DFT results

- beta-Si3N4, P(N), neutral off-center P on the N 6h site, 1×10²⁰ defects/cm³, directionally averaged: HSE06 (partly with r2SCAN force constants) + T-matrix and Boltzmann transport (remark: the same calculation in r2SCAN missed its lab check; may not be converged in the phonon mesh; this method makes the pure crystal's conductivity far too high) added lattice thermal resistivity Δ(1/κL) at room temperature 4.8 m K/kW